DFT results

PET-OMat-S (machine-learned potential) predicts that Nb$_3$Ta$_3$CN$_5$ in P4mm has an enthalpy of formation of -0.92 eV per atom.

DFT-PBE gives LaAgNCl in R3m (remark: doubtful: it includes the strain energy of another functional's geometry) an enthalpy of formation of -0.96 eV per atom.

DFT-PBEsol gives PtRb$_2$Cl$_4$ in P4/mmm an enthalpy of formation of -1.40 eV per atom.

DFT-PBE gives ordered Sc$_{0.75}$In$_{0.25}$N in Cmmm an enthalpy of formation of -1.34 eV per atom.

rSCAN gives SrAl2TiO6 in R32 (remark: doubtful: it includes the strain energy of another functional's geometry) an enthalpy of formation of -3.13 eV per atom.

DFT (LDA) predicts that NiTe$_2$ in P6$_3$/mmc has an enthalpy of formation of -0.02 eV per atom. In experiments on NiTe2 (P-3m1), the formation enthalpy is -21 kcal/mol (298 K).

SevenNet-0 (machine-learned potential) predicts that MoTaS$_4$ in P$\bar{6}$m2 (remark: doubtful: it includes the strain energy of another functional's geometry) has an enthalpy of formation of -0.95 eV per atom.

DFT-PBE gives CsRbPtCl3Br3 in R3m an enthalpy of formation of -1.22 eV per atom.

PBE+D3(BJ) predicts that InSe in R3m has an enthalpy of formation of -0.49 eV per atom. Experiment gives it a formation enthalpy of -0.6115 eV/atom (rhombohedral, 298 K).

DFT-r2SCAN gives ZnMn$_2$S$_3$ in C2/m (ordered variant in C2/m) (remark: not the ground state; doubtful: it includes the strain energy of another functional's geometry) an enthalpy of formation of -0.89 eV per atom.

SevenNet-0 (machine-learned potential) gives a 2D slab of MnPSe$_3$ an enthalpy of formation of -0.28 eV per atom.

DFT-PBE predicts that GaLiSSe in I2$_1$2$_1$2$_1$ has an enthalpy of formation of -0.97 eV per atom.

TPSS predicts that GeSb2Se2Te2 in R-3m (remark: doubtful: it includes the strain energy of another functional's geometry) has an enthalpy of formation of 0.02 eV per atom.

PET-OMat-S (machine-learned potential) predicts that W3ZrSSe7 in P3m1 (remark: doubtful: it includes the strain energy of another functional's geometry) has an enthalpy of formation of -0.66 eV per atom.

DFT (LDA) gives SbNbTe4 in P-6m2 an enthalpy of formation of -0.16 eV per atom.

PBE+D3 gives AgNO3 in R3m (remark: doubtful: it includes the strain energy of another functional's geometry) an enthalpy of formation of -0.24 eV per atom. In the lab, AgNO3 (orthorhombic, Pbca) shows a formation enthalpy of -123 kJ/mol (293 K).